Computed values

According to SCAN, a neutral vacant Sn site (VSn) in tetragonal SnO (32 atoms/cell) has a density of states within about 0.4 eV of the Fermi energy of 0.110 states/eV per atom.
At the DFT (PBE) level, CoNiSi₄ (P4/nmm) shows a density of states within about 0.4 eV of the Fermi energy of 0.205 states/eV per atom.
According to r2SCAN+D3(BJ), a Sb-on-Te substitution (SbTe) (site 3 of 5) in W₂Mo₂Se₃Te₅ (Pm) (10% Sb doping) has a density of states within about 0.4 eV of the Fermi energy of 0.310 states/eV per atom.
At the DFT (PBEsol) level, Ti₅CN₄ (I4/m) shows a density of states within about 0.4 eV of the Fermi energy of 0.378 states/eV per atom.